Calculations on polar orthorhombic (Pca21) ZrO2 with Ca on 3.12% of the cation sites and compensating vacancies on 1.56% of the O sites ((001) film at +1% biaxial strain, one quasi-random Zr31CaO63 cell, uniform polarization reversal with the polar and spacer layers swapping roles) with LDA (remark: not checked against measurements) yield a barrier height for polarization switching of 40.5 meV per formula unit, a ΔE between final and initial polarization states, E_final − E_initial, with dopants kept on their original sites of 17.0 meV per formula unit and a switched charge density along c divided by two (P_s) of 49.1 μC/cm².

With CCSD(T)//ωB97X-D3(BJ), we obtain for gaseous AuF2 (name: gold difluoride) (remark: not checked against measurements) an adiabatic ionization energy of 12.07 eV, an EA_v of 4.37 eV and an anion VDE of 4.66 eV.

Calculations on the reaction SiH2OC(CH3)(CHC(CH3)(O))* → acac* + SiH2* on Ru/Si-terminated CsCl-type RuSi(110) (acac: acetylacetonate) with harmonic transition-state theory on RPBE//rev-vdW-DF2 yield a log10 k_fwd (s⁻¹) at 200 °C of 3.2, a log10 k_fwd (s⁻¹) at 300 °C of 5.1, a log10 k_fwd (s⁻¹) at 400 °C of 6.4 and a log₁₀(k_−1/s⁻¹), reverse step, per site with θ = 1 for each reacting adsorbate, T = 300 °C of 7.2.

Calculations on the gas-phase ligand exchange RhF6 + Si2H6 → RhHF5 + SiH3SiH2F with PBE0-D3(BJ)//ωB97X-D3(BJ) (remark: not checked against measurements; a species has a lower, rearranged form) yield a reaction enthalpy ΔH_r (298 K) of -166.8 kJ/mol.

With HSE06-D3(BJ)//r²SCAN+rVV10 with a ωB97M-V cluster correction, we obtain for the etch step (*O)3Zr(OH) + HF(g) + H2O(g) → (*O)3ZrF + H2O(g) + H2O(g) (HF replacing OH, with H2O as the proton's relay; Zr in place of the reacting Si atom) on SiO2(101) surface in the α-cristobalite phase with a silanol number of 4.9 OH/nm² (single silanols) (1.63 nm² slab model) (remark: r2SCAN+rVV10 missed its lab check on barriers; a barrierless path may exist; a higher saddle may lie on the way; the saddle covers only a later part of the step; the saddle covers only part of the step; the saddle may be that of another motion) a ΔE‡_rev (adsorbed products → TS) of 0.02 eV.

Calculations on triethylaluminium adsorbed on a full inhibitor layer of aniline (bound by aniline → C6H6N* + ½ H2; 2.0 per nm²) on bare W(110) (1.48 nm² cell) with optB88-vdW//r²SCAN+rVV10 (remark: not checked against measurements; the inhibitors move aside, over an unknown barrier) yield a molecular adsorption energy (negative if bound) of -2.03 eV.

Calculations on the reaction Mo(CH2CHCH2)Cp(CO)2* → Mo(CH2CHCH)Cp(CO)2* + H* on Mo(110) precovered with 2.9 CH2CHCH2 per nm² (lateral cell area: 1.75 nm²) with r²SCAN+rVV10//rev-vdW-DF2 (remark: the same calculation in rev-vdW-DF2 missed its lab check on clean surfaces' barriers; the layer rearranges into a higher form than its reference, and a lower one may exist; an adsorbed state may be short-lived; the search may have missed a lower arrangement of the layer; only an estimate, as no saddle converged) yield an intrinsic activation energy of the surface step, from the adsorbed reactant of 0.30 eV.

With ωB97M-V//ωB97X-D3(BJ), we obtain for the gas-phase ion-pair formation e⁻ + AuMe(NH3) → AuMe⁻ + NH3⁺ + e⁻ (remark: not checked against measurements) a reaction threshold energy from thermochemistry at 0 K of 10.82 eV.

With r²SCAN+rVV10, we obtain for the reaction Ti-O + HF → Ti-F + H-O of one molecule with one Ti-O bond in a-TiO2 (in the absence of the molecule, at one typical unreacted 1.95 Å bond, where the Ti to be attacked has 6 O ligands and the leaving O binds 3 Ti at 107° and 135° to that bond) (remark: a learned potential made the glass) a Bader charge on the attacked Ti atom of 2.33 e and an atoms-in-molecules (AIM) net charge of the leaving oxygen of -1.19 e.

With HSE06 ΔSCF on r²SCAN geometries, we obtain for an O atom (of a hydroxyl; neighbours Ga at 1.88 Å (which has 4 O), In at 2.15 Å (4 O); H at 0.966 Å; 0.97 Å from the defect) at interstitial H (charge -1; as a hydroxyl; nearest metals Ga at 2.4 Å, In at 2.6 Å, Zn at 2.9 Å, Ga at 3.1 Å and Ga at 3.3 Å) in amorphous mixed oxide of indium, gallium and zinc in the atomic proportions 1:1:2 (remark: a learned potential made the glass; metals trap two of the electrons, and in HSE06 such forms are almost never as stable as charge +1; includes a lasting rearrangement of the glass; without the cell's charged background, about 0.2 eV higher per unit of positive charge) a ΔE_B(O 1s) with respect to the pristine-film O average of 1.64 eV.

Calculations on an O atom (bonded to 3 In and 1 Zn; 3.97 Å from the defect) at interstitial H (charge -1; as a hydroxyl; nearest metals Ga at 2.4 Å, Zn at 2.4 Å, Zn at 2.6 Å, Zn at 2.7 Å and Zn at 2.9 Å) in amorphous mixed oxide of indium, gallium and zinc in the atomic proportions 2:1:2 with r2SCAN (remark: not checked against measurements; a learned potential made the glass; metals trap two of the electrons, and in HSE06 such forms are almost never as stable as charge +1; includes a lasting rearrangement of the glass; without the cell's charged background, about 0.2 eV higher per unit of positive charge; with the core hole its sign may differ) yield an O 1s XPS binding energy shift (initial-state approximation) referenced to the mean of all O sites in the defect-free film of 0.29 eV and an O 1s binding energy shift in the initial-state approximation, relative to the same atom without the defect of 0.09 eV.

With r²SCAN+rVV10, we obtain for Ga-substituted polar orthorhombic Hf0.5Zr0.5O2 with Ga on 18.8% of cation sites and 4.69% of the O sites vacant to compensate it (zero stress, single Hf13Zr13Ga6O61 SQS, homogeneous polarization switching via Pbcm, O ions crossing the cation planes) (remark: not checked against measurements) a barrier height for polarization switching of 155.0 meV per formula unit, a ΔE between final and initial polarization states, E_final − E_initial, with dopants kept on their original sites of -0.9 meV per formula unit and a switched charge density along c divided by two (P_s) of 84.6 μC/cm².